According to PBEsol, PtAu4Ag (110) in Cmc2_1, #36 (8.4 Å film) has an E_vac − E_F of 5.13 eV.
According to BEEF-vdW, Y2Al (010) in Pnma, #62 (7.6 Å film) has an E_vac − E_F of 3.72 eV.
According to optB88-vdW, ZrIrP (100) in Pnma, #62 (13.0 Å film) has an E_vac − E_F of 4.31 eV.
At the SOGGA level, Mn2Pt6Ni (001) in Fmmm, #69 (11.6 Å film) (remark: not the ground state) shows an E_vac − E_F of 5.19 eV.